Computed values

| compound | symmetry | functional | remark | result | experiment |
|---|---|---|---|---|---|
| C4 Ge4 Si6 Sn1 Ta1 | Amm2, No. 38 | PET-OMAD-S (machine-learned potential) | - | V/N 15.7 Å3/atom | - |
| Cu1 Se1 Tl1 | P63/mmc, No. 194 | WC | - | ΔHf -0.18 eV/atom | Cu1 Se1 Tl1 (P4/nmm): formation enthalpy = -80.5 kJ/mol (298 K, EMF) |
| NiSn2Bi | P21/m | PET-OMat-S (machine-learned potential) | doubtful; without LO-TO splitting | highest phonon wavenumber at q = 0 (without LO–TO splitting) 136 cm-1 | - |
| Pt1 Si2 Zr2 | Immm, No. 71 | PBEsol | - | ΔHf -1.12 eV/atom | - |